{"formula": "cubic boron nitride", "case": "defect pair of a substitutional beryllium impurity at the boron site and a substitutional silicon impurity at the boron site (BeB–SiB), charge 0, Cs symmetry, atom: the defect's Be, with 4 N as neighbours", "xc": "HSE06 at r2SCAN's lattice", "ω_E (stiffest axis, all other atoms clamped) [cm⁻¹]": 891}
{"formula": "corundum (aluminium oxide)", "case": "substitutional sodium impurity at the aluminum site (NaAl), charge -2, C3 symmetry, atom: the defect's Na, with 6 O as neighbours", "xc": "r²SCAN", "ω_E (stiffest axis, all other atoms clamped) [cm⁻¹]": 427, "single-atom vibrational frequency along the axis of intermediate stiffness with all other atoms frozen [cm⁻¹]": 425, "ν̃_E (softest axis, all other atoms fixed) [cm⁻¹]": 345}
{"formula": "β-gallia", "sg": "C2/m", "case": "defect pair of a substitutional lithium impurity at the gallium site and a substitutional sulfur impurity at the oxygen site (LiGa–SO), charge +2, at a 6-fold site of Ga and a 4-fold site of O, C1 but nearly Cs symmetry, atom: the defect's Li, with 4 O, 1 S and 2 Ga as neighbours", "xc": "r²SCAN", "ω_E (stiffest axis, all other atoms clamped) [cm⁻¹]": 625, "single-atom vibrational frequency along the axis of intermediate stiffness with all other atoms frozen [cm⁻¹]": 542, "ν̃_E (softest axis, all other atoms fixed) [cm⁻¹]": 468}
{"formula": "wurtzite aluminium nitride", "sg": "P63mc", "case": "defect pair of a substitutional boron impurity at the aluminum site and a substitutional hafnium impurity at the aluminum site (BAl–HfAl), charge -1, C1 symmetry, atom: the defect's B, with 3 N, 1 Al and 1 Hf as neighbours", "xc": "HSE06 at r2SCAN's lattice", "remark": "the ground state's spin is unsure", "ω_E (stiffest axis, all other atoms clamped) [cm⁻¹]": 724}
{"formula": "4H-carborundum", "case": "defect pair of a substitutional phosphorus impurity at the carbon site and a carbon-site vacancy (PC–VC), 4H polytype, charge -1, C1 symmetry, atom: the defect's P, with 4 Si as neighbours", "xc": "RPBE at r2SCAN's lattice", "remark": "the structure may be metastable in r2SCAN", "ω_E (stiffest axis, all other atoms clamped) [cm⁻¹]": 460}
{"formula": "HfO2", "sg": "Pca21", "case": "C on O's site next to N on O's site, charge -1, at a 4-fold site of O, C1 symmetry, atom: the defect's N, with 1 C and 4 Hf as neighbours", "xc": "r²SCAN", "ω_E (stiffest axis, all other atoms clamped) [cm⁻¹]": 685, "single-atom vibrational frequency along the axis of intermediate stiffness with all other atoms frozen [cm⁻¹]": 534, "ν̃_E (softest axis, all other atoms fixed) [cm⁻¹]": 380}
{"formula": "bixbyite indium sesquioxide", "sg": "Ia-3", "case": "defect pair of a substitutional silicon impurity at the indium site and the oxygen self-interstitial (Si_In–O_i), charge +1, C1 symmetry, atom: the defect's Si, with 5 O as neighbours", "xc": "r²SCAN", "ω_E (stiffest axis, all other atoms clamped) [cm⁻¹]": 595, "single-atom vibrational frequency along the axis of intermediate stiffness with all other atoms frozen [cm⁻¹]": 526, "ν̃_E (softest axis, all other atoms fixed) [cm⁻¹]": 425}
{"formula": "monoclinic zirconium oxide", "case": "defect pair of a substitutional aluminum impurity at the zirconium site and a substitutional nitrogen impurity at the oxygen site (AlZr–NO), charge +3, at a 3-fold site of O, C1 symmetry, atom: the defect's Al, with 4 O and 1 N as neighbours", "xc": "r²SCAN", "ω_E (stiffest axis, all other atoms clamped) [cm⁻¹]": 541, "single-atom vibrational frequency along the axis of intermediate stiffness with all other atoms frozen [cm⁻¹]": 458, "ν̃_E (softest axis, all other atoms fixed) [cm⁻¹]": 400}
{"formula": "diamond (carbon)", "case": "defect pair of a nitrogen substitutional and a silicon substitutional (NC–SiC), charge -1, Cs symmetry, atom: the defect's Si, with 1 N and 3 C as neighbours", "xc": "r²SCAN", "ω_E (stiffest axis, all other atoms clamped) [cm⁻¹]": 807, "single-atom vibrational frequency along the axis of intermediate stiffness with all other atoms frozen [cm⁻¹]": 713, "ν̃_E (softest axis, all other atoms fixed) [cm⁻¹]": 484}
{"formula": "cubic yttrium(III) oxide", "sg": "Ia-3", "case": "defect pair of a substitutional nitrogen impurity at the oxygen site and an yttrium-site vacancy (NO–VY), charge +4, C1 symmetry, atom: the defect's N, with 3 O and 2 Y as neighbours", "xc": "r²SCAN", "ω_E (stiffest axis, all other atoms clamped) [cm⁻¹]": 1234, "single-atom vibrational frequency along the axis of intermediate stiffness with all other atoms frozen [cm⁻¹]": 1163, "ν̃_E (softest axis, all other atoms fixed) [cm⁻¹]": 680}
{"formula": "zinc-blende gallium monophosphide", "case": "defect pair of a substitutional nitrogen impurity at the phosphorus site and a gallium-site vacancy (NP–VGa), charge -3, C3v symmetry, atom: the defect's N, with 3 Ga as neighbours", "xc": "r²SCAN", "ω_E (stiffest axis, all other atoms clamped) [cm⁻¹]": 617, "single-atom vibrational frequency along the axis of intermediate stiffness with all other atoms frozen [cm⁻¹]": 617, "ν̃_E (softest axis, all other atoms fixed) [cm⁻¹]": 264}
{"formula": "zinc-blende Si0.5Ge0.5", "sg": "F-43m", "case": "defect pair of a substitutional phosphorus impurity at the silicon site and a fluorine interstitial (P_Si–F_i), an ordered alloy, charge 0, Cs symmetry, atom: the defect's P, with 4 Ge and 1 F as neighbours", "xc": "r²SCAN", "ω_E (stiffest axis, all other atoms clamped) [cm⁻¹]": 341, "single-atom vibrational frequency along the axis of intermediate stiffness with all other atoms frozen [cm⁻¹]": 309, "ν̃_E (softest axis, all other atoms fixed) [cm⁻¹]": 308}
{"formula": "wurtzite GaN", "sg": "P63mc", "case": "Be on Ga's site next to interstitial F, charge 0, C1 symmetry, atom: the defect's Be, with 1 F and 3 N as neighbours", "xc": "r²SCAN", "ω_E (stiffest axis, all other atoms clamped) [cm⁻¹]": 669, "single-atom vibrational frequency along the axis of intermediate stiffness with all other atoms frozen [cm⁻¹]": 617, "ν̃_E (softest axis, all other atoms fixed) [cm⁻¹]": 542}
{"formula": "HfZrO4", "sg": "Pc", "case": "W on Hf's site next to interstitial O, polar orthorhombic phase, Hf and Zr in alternate (001) planes, charge 0, at a 3-fold site of O, C1 symmetry, atom: the defect's O, with 1 W, 7 O and 2 Zr as neighbours", "xc": "r²SCAN", "ω_E (stiffest axis, all other atoms clamped) [cm⁻¹]": 721, "single-atom vibrational frequency along the axis of intermediate stiffness with all other atoms frozen [cm⁻¹]": 406, "ν̃_E (softest axis, all other atoms fixed) [cm⁻¹]": 357}
{"formula": "ZB indium monophosphide", "case": "defect pair of a substitutional carbon impurity at the phosphorus site and a substitutional silicon impurity at the indium site (CP–SiIn), charge 0, C3v symmetry, atom: the defect's Si, with 1 C and 3 P as neighbours", "xc": "r²SCAN", "remark": "further local modes may be missing", "ω_E (stiffest axis, all other atoms clamped) [cm⁻¹]": 393, "single-atom vibrational frequency along the axis of intermediate stiffness with all other atoms frozen [cm⁻¹]": 318, "ν̃_E (softest axis, all other atoms fixed) [cm⁻¹]": 318}
{"formula": "diamond cubic Si", "sg": "Fd-3m", "case": "interstitial Al, charge +2, Td symmetry, atom: the defect's Al, with 10 Si as neighbours", "xc": "RPBE at r2SCAN's lattice", "Einstein wavenumber ν̃_E in the stiffest direction with the remaining atoms held fixed (supercell of 64 sites, one k-point) [cm⁻¹]": 279}